DFT results

formula	symmetry	system	method	result
TaHfWMo	No. 216	lattice parameters set to TaNbWMo values	DFT (PBEsol)	density of states within about 0.2 eV of the Fermi energy 1.055 states/eV per atom; average Fermi velocity 5.907 10⁵ m/s
Na2CuTaS4	No. 121	-	evGW0@r2SCAN	computed lowest direct bandgap 2.598 eV
Cs2NaAlCl6	Fm-3m	-	AM05	V/N 28 Å³/atom
Zr3S3Se2Te	No. 8	+1.5% (001) biaxial strain	r2SCAN+D3(BJ)	V/N 26 Å³/atom